GdSn3 (P4/mmm) was studied in BEEF-vdW, where its density of states N(E) averaged over approximately EF ± 0.4 eV equals 0.882 states/eV per atom and its maximum local spin moment equals 6.689 μ_B.
Within DFT (PBEsol), a neutral Al-on-Ni antisite (AlNi) in Ni2Cu5Al (Pbam) (32-atom cell, μi = μi(pure element)) is found to have an E_form of 0.14 eV.
Within DFT (PBEsol), ordered InAs0.4P0.4Sb0.2 (P1) is found to have a volume per atom of 28.0 Å^3/atom.
Within r2SCAN meta-GGA, a neutral Ni vacancy (VNi) in La2CoNiN (P4/mmm) (30-site supercell) is found to have a density of states N(E) averaged over approximately EF ± 0.4 eV of 0.624 states/eV per atom.
a Mn2HfWO8(010) slab (Cmmm) (10.5 Å thick film) was studied in r²SCAN+rVV10 (remark: not the ground state), where its ionization energy equals 6.14 eV.
A (101) film of RuIrCu (about 10 Å thick, with Ag for the outermost Cu) was studied in HISS, where its calculated bandgap equals 0.00 eV.
Within DFT (PBEsol), a KPbF2Br(100) slab (Cmcm) (5.9 Å thick film) is found to have a surface formation energy of 0.31 J/m².
CaIn2Ga2 (I4/mmm) was studied in DFT (PBEsol), where its volume per atom equals 23.3 Å^3/atom.